Q: What does rev-vdW-DF2 on r2SCAN+rVV10 geometries give for the reaction Si-CH3 + H2O → Si-OH + CH4 of one molecule with one Si-CH3 bond in hydrogenated amorphous silicon carbon nitride (SiCN:H) with 39 at.% H (model composition Si₃₆N₂₂C₂₈H₅₄) (scission of a representative 1.86 Å bond, with 2 N and 2 C around the attacked silicon and 3 H and 1 Si around the leaving carbon, whose other bonds lie 110°, 110° and 113° from it) (remark: barely checked against measurements; the glass is a bond-switching model; probably about 0.2 eV too low, to judge by coupled cluster on molecules)?
A: The ETS (vs. free gas + empty glass) is 1.74 eV and the E_act with respect to the molecule's most favorable state next to the bond is 2.21 eV.

Task: estimate the rev-vdW-DF2//r2SCAN+rVV10 result for the reaction HfCp(NMe2)3 → Hf(C5H5)(NMe2)2* + NMe2* (HfCp(NMe2)3 = (cyclopentadienyl)tris(dimethylamido)hafnium) at a full inhibitor layer of 1-hexyne (bound by BuCCH → C6H9* + ½ H2; 5.4 per nm²), less one molecule per cell, on bare (110) face of tungsten (lateral cell area: 1.48 nm²) (remark: not checked against measurements; from a constrained structure, not a true saddle).
Answer: apparent barrier (transition state vs. separated reactants) 5.71 eV, surface reaction barrier starting from the adsorbed state 6.22 eV and inhibitor-induced shift in transition-state energy (inhibited minus uninhibited surface, each at its best site) 8.09 eV

Task: estimate the optB88-vdW//r2SCAN+rVV10 result for the reaction Ru(tmm)(CO)3 → Ru(tmm)(CO)2* + CO (Ru(tmm)(CO)3 = tricarbonyl(trimethylenemethane)ruthenium) at a full inhibitor layer of butylphosphonic acid (bound by BuPO3H2 + H* → PC4H10O3* + H2; 5.1 per nm²), less one molecule per cell, on Si(100)-2×1:H, with a single H on every dimer atom (lateral cell area: 1.18 nm²) (remark: not checked against measurements; from a constrained structure, not a true saddle).
Answer: apparent barrier (transition state vs. separated reactants) 5.43 eV, surface reaction barrier starting from the adsorbed state 6.22 eV and inhibitor-induced shift in transition-state energy (inhibited minus uninhibited surface, each at its best site) 4.36 eV

Task: estimate the optB88-vdW//r2SCAN+rVV10 result for the reaction Hf(NMe2)4 → C8H23HfN4* + H* (by C-H scission; Hf(NMe2)4 = tetrakis(dimethylamido)hafnium) at a full inhibitor layer of acetylacetone (enol) (bound by Hacac → C5H7O2* + ½ H2; 3.3 per nm²), less one molecule per cell, on bare (110) face of molybdenum (lateral cell area: 1.54 nm²) (remark: not checked against measurements; from a constrained structure, not a true saddle).
Answer: apparent barrier (transition state vs. separated reactants) -0.02 eV, surface reaction barrier starting from the adsorbed state 0.97 eV and inhibitor-induced shift in transition-state energy (inhibited minus uninhibited surface, each at its best site) 2.76 eV

Task: estimate the PBE0-D3(BJ) on r2SCAN+rVV10 geometries result for the reaction Hf-O + NH3 → Hf-NH2 + H-O of one molecule with one Hf-O bond in a-HfO₂ (lowest located in a site search for this bond type) (remark: barely checked against measurements; a learned potential made the glass; probably about 0.2 eV too low, to judge by coupled cluster on molecules; the search is unsure in glasses with a metal; the attacked bond doesn't fully break).
Answer: ETS (vs. free gas + empty glass) 0.00 eV

Q: What does optB88-vdW//r2SCAN+rVV10 give for the reaction Mo(MeCp)(CO)2(NO) → Mo(MeCp)(CO)(NO)* + CO (Mo(MeCp)(CO)2(NO) = dicarbonyl(methylcyclopentadienyl)(nitrosyl)molybdenum) at a full inhibitor layer of acetylacetone (enol) (bound by Hacac + OH* → C5H7O2* + H2O; 3.6 per nm²) on a-Al₂O₃ (7.2 OH/nm²) (lateral cell area: 1.11 nm²) (remark: not checked against measurements; a surface atom is drawn up, over an unknown barrier; an unconfirmed saddle; one patch of a glass that a learned potential made; the slab has a lower form)?
A: The apparent barrier (transition state vs. separated reactants) is 1.54 eV, the surface reaction barrier starting from the adsorbed state is 2.32 eV and the inhibitor-induced shift in transition-state energy (inhibited minus uninhibited surface, each at its best site) is 1.51 eV.

Task: estimate the r2SCAN+rVV10 result for the reaction MoOF4 → MoOF3* + F* at a full inhibitor layer of butanethiol (bound by BuSH → C4H9S* + ½ H2; 5.6 per nm²), less one molecule per cell, on bare TiN(100) slab (lateral cell area: 1.78 nm²) (remark: not checked against measurements; from a constrained structure, not a true saddle; the inhibitors move aside, over an unknown barrier; the reference layer relaxed to a lower form; the top may be a constrained point on the way into the layer).
Answer: apparent barrier (transition state vs. separated reactants) -0.87 eV and inhibitor-induced shift in transition-state energy (inhibited minus uninhibited surface, each at its best site) 3.19 eV

Q: What does rev-vdW-DF2//r2SCAN+rVV10 give for the reaction SiCl3CH3(g) → SiCl2CH3* + Cl* (dissociative adsorption) at two neighbouring top atoms (bare Si and bare Si) on otherwise H-covered 4H-SiC(0001) (0.98 nm² cell) (remark: r2SCAN+rVV10 missed its lab check on barriers; a spin crossing wasn't calculated; its electronic state is in doubt)?
A: The apparent activation energy (TS relative to the separated reactants) is -0.35 eV.

Task: estimate the ωB97M-V//r2SCAN+rVV10 result for the reaction O-H* + Hf(NMe2)4 → O-Hf(NMe2)3* + HNMe2 (Hf(NMe2)4 = tetrakis(dimethylamido)hafnium) at a full inhibitor layer of ethanol (bound by EtOH + OH* → C2H5O* + H2O; 4.5 per nm²), less one molecule per cell, on hydroxylated ZrO₂(1̄11) in the monoclinic phase, with 4.5 bridging OH/nm² (lateral cell area: 1.33 nm²) (remark: not checked against measurements).
Answer: apparent barrier (transition state vs. separated reactants) -1.20 eV, surface reaction barrier starting from the adsorbed state 0.09 eV, inhibitor-induced shift in transition-state energy (inhibited minus uninhibited surface, each at its best site) 1.44 eV, energy change of reaction from isolated reactants to adsorbed products -2.31 eV and ΔE_rxn (separated reactants → separated products) -1.40 eV

Task: estimate the rev-vdW-DF2 on r2SCAN+rVV10 geometries result for the reaction P-O + H2 → P-H + H-O of one molecule with one P-O bond in borophosphosilicate glass with three B and two P to 14 Si (modelled as Si28B6P4O75) (at one 1.56 Å bond picked as typical, with the attacked P bonded to 4 O, and the leaving O to 1 P and 1 Si at an angle of 143° to the bond) (remark: barely checked against measurements; the glass is a bond-switching model; other bonds change too; probably about 0.2 eV too low, to judge by coupled cluster on molecules; the highest of 2 saddles; the H passes by way of another atom; a higher saddle may lie on the way).
Answer: ETS (vs. free gas + empty glass) 2.12 eV and E_act with respect to the molecule's most favorable state next to the bond 1.77 eV

Task: estimate the optB88-vdW//r2SCAN+rVV10 result for the reaction O-H* + Hf(NMe2)4 → O-Hf(NMe2)3* + HNMe2 (Hf(NMe2)4 = tetrakis(dimethylamido)hafnium) at a full inhibitor layer of acetic acid (bound by AcOH + OH* → C2H3O2* + H2O; 3.4 per nm²), less one molecule per cell, on amorphous SiO2 with 4.1 OH per nm² (1.45 nm² cell) (remark: not checked against measurements; from a constrained structure, not a true saddle; one patch of a glass that a learned potential made; the slab has a lower form).
Answer: apparent barrier (transition state vs. separated reactants) -1.16 eV and surface reaction barrier starting from the adsorbed state 0.01 eV

Q: What does r2SCAN+rVV10 give for the reaction N-H* + Ru(dmpd)2 → N-Ru(dmpd)* + Hdmpd (Ru(dmpd)2 = bis(2,4-dimethylpentadienyl)ruthenium) at a full inhibitor layer of acetic acid (bound by AcOH + NH2* → C2H3O2* + NH3; 4.3 per nm²) on amorphous Si₃N₄, surface groups: 4.3 NH₂/nm² + 4.3 NH/nm² (lateral cell area: 1.16 nm²) (remark: not checked against measurements; a higher saddle may lie on the way; a spectator ligand has slipped on or left its metal; its edge-sharing tetrahedra may be unusually reactive; one patch of a glass that a learned potential made; the slab has a lower form)?
A: The apparent barrier (transition state vs. separated reactants) is 2.65 eV, the surface reaction barrier starting from the adsorbed state is 3.47 eV and the inhibitor-induced shift in transition-state energy (inhibited minus uninhibited surface, each at its best site) is 2.37 eV.

Task: estimate the rev-vdW-DF2//r2SCAN+rVV10 result for the reaction [C2H3O2]* + Ru(tmm)(CO)3 → [C2H3O2]Ru(tmm)(CO)2* + CO (Ru(tmm)(CO)3 = tricarbonyl(trimethylenemethane)ruthenium) at a full inhibitor layer of acetic acid (bound by AcOH → C2H3O2* + ½ H2; 7.6 per nm²), less one molecule per cell, on bare Ru(0001) (1.57 nm² cell) (remark: not checked against measurements; an unconfirmed saddle).
Answer: apparent barrier (transition state vs. separated reactants) 2.05 eV and surface reaction barrier starting from the adsorbed state 2.36 eV

Task: estimate the optB88-vdW//r2SCAN+rVV10 result for the reaction Ru(tmm)(CO)3 → Ru(CO)3* + tmm* (Ru(tmm)(CO)3 = tricarbonyl(trimethylenemethane)ruthenium) at a full inhibitor layer of aniline (bound by aniline → C6H6N* + ½ H2; 5.4 per nm²), less one molecule per cell, on bare (111) face of copper (lateral cell area: 1.48 nm²) (remark: not checked against measurements; the top may be a constrained point on the way into the layer).
Answer: apparent barrier (transition state vs. separated reactants) 2.40 eV, surface reaction barrier starting from the adsorbed state 3.03 eV and inhibitor-induced shift in transition-state energy (inhibited minus uninhibited surface, each at its best site) 2.50 eV

Q: What does rev-vdW-DF2//r2SCAN+rVV10 give for the reaction Ru(tmm)(CO)3 → C7H5O3Ru* + H* (by C-H scission; Ru(tmm)(CO)3 = tricarbonyl(trimethylenemethane)ruthenium) at a full inhibitor layer of aniline (bound by aniline → aniline*; 1.8 per nm²) on bare (111) face of platinum (lateral cell area: 1.67 nm²) (remark: not checked against measurements; the inhibitors move aside, over an unknown barrier; the top may be a constrained point on the way into the layer)?
A: The apparent barrier (transition state vs. separated reactants) is 0.19 eV and the inhibitor-induced shift in transition-state energy (inhibited minus uninhibited surface, each at its best site) is 2.51 eV.

Task: estimate the r2SCAN+rVV10 result for the reaction Si-O + HF → Si-F + H-O of one molecule with one Si-O bond in borosilicate glass with four B to 15 Si (modelled as Si30B8O72) (at one 1.63 Å bond picked as typical, with the attacked Si bonded to 4 O, and the leaving O to 2 Si at an angle of 124° to the bond) (remark: barely checked against measurements; the glass is a bond-switching model; probably about 0.2 eV too low, to judge by coupled cluster on molecules; the highest of 2 saddles).
Answer: ETS (vs. free gas + empty glass) 0.93 eV and E_act with respect to the molecule's most favorable state next to the bond 1.36 eV